Computed values

1. In(SiH<sub>3</sub>)⁻ + SiH<sub>3</sub> channel of dissociative attachment to In(SiH<sub>3</sub>)<sub>2</sub> in the gas phase: PBE0-D3(BJ)//ωB97X-D3(BJ) (remark: not checked against measurements) thermodynamic threshold (T = 0 K) 0.51 eV
2. an isolated pair of neutral V and Tl atoms, lowest electronic state found: scalar-relativistic r2SCAN energy difference ΔE between the second-lowest and lowest electronic configurations found at a separation of 2 Å 0.57 eV, energy difference ΔE between the second-lowest and lowest electronic configurations found at a separation of 2.2 Å 0.60 eV, energy difference ΔE between the second-lowest and lowest electronic configurations found at a separation of 2.4 Å 0.47 eV
3. amorphous InGaZnO4, Zn atom (bonded to 4 O; 2.93 Å from the defect) at an O vacancy (charge 0; the missing O was bonded to 2 In and 2 Ga; nearest metals In at 1.6 Å, Ga at 2.0 Å, Ga at 2.4 Å, In at 2.6 Å and Zn at 2.9 Å): r2SCAN (remark: such values missed their lab check; a learned potential made the glass) ⁶⁷Zn NMR quadrupolar coupling parameter C_Q 29.9 MHz, electric-field-gradient (EFG) asymmetry η 0.55
4. quartz (silica) [No. 154], Ir incorporated on the Si sublattice (Ir<sub>Si</sub>), net spin 2 μB at charge -1 and 1 μB at charge -2: r2SCAN (remark: such energies were too low in their lab check) vertical photoionisation energy for electron release from charge state -2 2.03 eV, vertical transition energy for radiative hole capture, initial charge state -2 4.58 eV
5. alpha-aluminum fluoride [No. 167], Mo incorporated on the Al sublattice (Mo<sub>Al</sub>): HSE06 emission linewidth at 300 K for electron capture by the +1 charge state 0.89 eV
6. the reaction cyclo[C(C(CH2)2)CH(O)CHC(C)CHCH]* → cyclo[C(C(CH)(CH2))CH(O)CHC(C)CHCH]* + H* on Ru(0001): rev-vdW-DF2 (remark: this method missed its lab check) activation energy from the adsorbed reactant 0.94 eV
7. F-terminated Si(100)-(2×1) (one F per dimer atom), one impact of a neutral 5 eV H atom, incident along the normal, on a line that passes 1.31 Å from Si 2.5 Å below the top and 0.63 Å from Si 3.9 Å below the top, slab at 0 K, depths below the host's highest atom, negative above it: r2SCAN molecular dynamics (remark: one trajectory, not a mean) ΔE<sub>pot</sub>(t = 12.5 fs) -0.29 eV, ΔE<sub>pot</sub>(t = 14.4 fs) -0.41 eV, ΔE<sub>pot</sub>(t = 21.9 fs) 4.34 eV, ΔE<sub>pot</sub>(t = 30.6 fs) 0.05 eV, ΔE<sub>pot</sub>(t = 37.3 fs) 0.69 eV, ΔE<sub>pot</sub>(t = 46.4 fs) 0.70 eV
8. Si(CH<sub>3</sub>)<sub>2</sub>(OC(CH<sub>3</sub>)(CHC(CH<sub>3</sub>)(O))) on Co(0001): rev-vdW-DF2 (remark: this method missed its lab check) reaction energy of formation from gaseous CH<sub>4</sub>, H<sub>2</sub>O, SiH<sub>4</sub> and H<sub>2</sub> 3.37 eV
9. Si<sub>2</sub>H<sub>6</sub>* → 2 SiH<sub>3</sub>* on O-precovered Mo(110) (8.0 O/nm²), 1.12 nm² cell: harmonic transition-state theory on optB88-vdW//rev-vdW-DF2 (remark: the same calculation in rev-vdW-DF2 missed its lab check on clean surfaces' barriers; the layer rearranges into a higher form than its reference, and a lower one may exist; an adsorbed state may be short-lived) log10 of the reverse rate coefficient in s⁻¹ per surface site at 300 °C, for unit coverages of the reacting species 5.9
10. H-covered 4H-SiC(000-1), reaction SiCl2(g) + H* → SiHCl2* (insertion in a surface bond) at a surface C atom, 0.98 nm² cell: r2SCAN+rVV10 Bader charge on the reacting C atom in the transition state -2.42 e, Bader charge on the reacting H atom in the transition state -0.26 e, Bader charge on the reacting Si atom in the transition state 2.02 e
11. unpassivated Rh(111) surface, reaction C5H5* + H* → CpH (ligand's removal by adsorbed hydrogen; following CpH → C5H5* + H*), 0.99 nm² cell: transition-state theory on r2SCAN+rVV10 (remark: not checked against measurements; r2SCAN+rVV10's magnetism here may be an artefact; the products lie above the transition state) log k (base 10, s⁻¹), 100 °C 0.0, log k (base 10, s⁻¹), 200 °C 2.8, log k (base 10, s⁻¹), 300 °C 4.6, log k (base 10, s⁻¹), 400 °C 5.9
12. amorphous In-Ga-Zn oxide (In:Ga:Zn = 3:1:2), O atom (of a hydroxyl; neighbours Zn at 2.08 Å (which has 4 O), In at 2.24 Å (6 O), In at 2.24 Å (5 O); H at 0.971 Å; 0.97 Å from the defect) at interstitial H (charge -1; as a hydroxyl; nearest metals Zn at 2.4 Å, Zn at 2.4 Å, In at 2.6 Å, In at 2.7 Å and In at 2.9 Å): LAK ΔSCF on r2SCAN geometries (remark: a learned potential made the glass; the structure isn't a minimum in HSE06; it may ionize in a larger cell; metals trap two of the electrons, and in HSE06 such forms are almost never as stable as charge +1; includes a lasting rearrangement of the glass; without the cell's charged background, about 0.2 eV higher per unit of positive charge) O 1s XPS binding energy shift vs. the mean over O atoms in the defect-free film 1.55 eV
13. amorphous indium zinc oxide with an atomic In:Zn ratio of 1:1, In atom (neighbours O at 2.05, 2.07, 2.09 and 2.13 Å; nearest metal In at 3.11 Å; 2.18 Å from the defect) at an O vacancy (charge +1; the missing O was bonded to 3 In; nearest metals In at 2.2 Å, In at 2.2 Å, In at 2.4 Å, Zn at 3.2 Å and Zn at 3.4 Å): HSE06 on r2SCAN geometries (remark: not checked against measurements; a learned potential made the glass; it may ionize in a larger cell; this method's Ga and In couplings were 30 to 70% too small in two measured radicals; the isotropic part lacks core polarization; this form is never the stable one in HSE06) isotropic hyperfine interaction with the indium-115 nucleus 1252 MHz, smallest-magnitude principal value of the ¹¹⁵In hyperfine tensor 1209 MHz, ¹¹⁵In A-tensor principal value (middle by absolute value) 1215 MHz, ¹¹⁵In hyperfine coupling tensor principal component (largest in magnitude) 1331 MHz
14. Al<sub>2</sub>O<sub>3</sub> (amorphous, 7.2 surface OH per nm²), O atom (in C2F3O2; bonded to C, and to Al of the surface) of reacted CF3COOH (split into C2F3O2 (on Al) and H (on O)), coverage 0.90 per nm²: r2SCAN on r2SCAN+rVV10 geometries (remark: one small patch, and a learned potential made the glass; the surface is metastable, as it has a lower form; other products may be lower) ground-state partial charge on O from Bader analysis -1.31 e, Bader atomic charge q(O) in the core-hole final state, hole charge counted -0.75 e, screening electrons gained by the adsorbate with the core hole (Bader count, which overstates charge transfer) 0.11
15. amorphous In-Ga-Zn oxide (In:Ga:Zn = 2:3:1), Ga atom (bonded to 4 O; 3.59 Å from the defect) at interstitial H (charge -1; as H on metal; nearest metals Ga at 1.6 Å, In at 2.2 Å, Ga at 3.0 Å, Zn at 3.0 Å and Ga at 3.3 Å): r2SCAN (remark: such values missed their lab check; a learned potential made the glass; usually not the lowest form at this charge; includes a lasting rearrangement of the glass) C_Q (e²qQ/h) of ⁷¹Ga -7.6 MHz, electric-field-gradient (EFG) asymmetry η 0.19
16. HZO (HfZrO<sub>4</sub>) [No. 7], Ga incorporated on the Hf sublattice (Ga<sub>Hf</sub>), polar orthorhombic phase, Hf and Zr in alternate (001) planes, charge -2, spin 1/2, about C1 symmetry, nucleus: Ga with 3 O at 1.96 to 2.12 Å, part of the defect and with the most spin: r2SCAN on HSE06 geometries (remark: this charge is never the stable one) ⁶⁹Ga quadrupole coupling constant 18.9 MHz, Voronoi spin population of the atom 0.479 electrons
17. gaseous RuOBr, name: bromooxoruthenium: ωB97M-V//ωB97X-D3(BJ) (remark: not checked against measurements; a ground state's spin is unsure; lacks the spin-orbit correction) VIE 9.54 eV
18. aqueous equilibrium [VO3(OH)]²⁻ ⇌ [VO4]³⁻ + H⁺: PBE0-D3(BJ)/SMD//B3LYP-D4 with 12 explicit outer waters (remark: the same calculation in ωB97M-V/SMD missed its lab check; the method's mean absolute error on like measurements is 2.2 log units) pKa value at 25 °C 12.2
19. hydrolytic Si–N scission mediated by aqueous H<sub>3</sub>PO<sub>4</sub> in a SiF<sub>3</sub>-NH<sub>2</sub> cluster representing silicon nitride, 3 further explicit waters, etchant at 1 mol/L, associative path: ωB97M-V/C-PCM//B3LYP-D4 (remark: this method missed its lab check; ωB97M-V's Si-N barriers are far below those from measured etch rates) maximum Gibbs energy rise from the reactants or any on- or off-path minimum to a later transition state at 25 °C 64.3 kJ mol⁻¹, log10 of the per-bond transition state theory rate in s⁻¹ at 25 °C in 1 M etchant 1.5
20. PH<sub>2</sub>_ads → PH_ads + H_ads on aluminum-terminated RuAl(100): harmonic transition-state theory on optB88-vdW//rev-vdW-DF2 (remark: the same calculation in rev-vdW-DF2 missed its lab check on barriers; the saddle has no imaginary mode on a rigid slab) log10 of the forward rate constant in s⁻¹ at 200 °C 8.0, log10 of the forward rate constant in s⁻¹ at 300 °C 8.8, log10 of the forward rate constant in s⁻¹ at 400 °C 9.4, log10 of the reverse rate coefficient in s⁻¹ per surface site at 300 °C, for unit coverages of the reacting species 8.8
21. bare Ir(111), C atom (bonded to 3 H and N; one of 2 alike) of intact adsorbed SiMe3(NMe2), coverage 0.98 per nm²: r2SCAN on r2SCAN+rVV10 geometries ground-state partial charge on C from Bader analysis 0.23 e, Bader atomic charge q(C) in the core-hole final state, hole charge counted -0.81 e, screening electrons gained by the adsorbate with the core hole (Bader count, which overstates charge transfer) 0.41
22. the gas-phase dissociative ionization e⁻ + GeMe2Cl → GeMe2⁺ + Cl + 2 e⁻: PBE0-D3(BJ)//ωB97X-D3(BJ) (remark: not checked against measurements) thermodynamic threshold (T = 0 K) 10.99 eV
23. monoclinic (P21/c) ZrO2 with Nb on 3.12% of the cation sites and N on 1.56% of the anion sites, stress-free, one quasi-random Zr31NbO63N cell: LDA mean static dielectric constant at fixed strain 20.0, minimum principal value of the static relative permittivity tensor at fixed strain 16.1, intermediate principal component of the static permittivity tensor (clamped) 21.1, highest principal component of the static clamped-strain permittivity 22.8
24. C<sub>6</sub>H<sub>6</sub>/t-WSi<sub>2</sub>(112) (Si-terminated): optB88-vdW//rev-vdW-DF2 (remark: the same calculation in rev-vdW-DF2 missed its lab check on binding energies) Gibbs free energy change on adsorption (harmonic) at 200 °C and 10 Pa 0.30 eV, Gibbs free energy change on adsorption (harmonic) at 300 °C and 10 Pa 0.56 eV, Gibbs free energy change on adsorption (harmonic) at 400 °C and 10 Pa 0.82 eV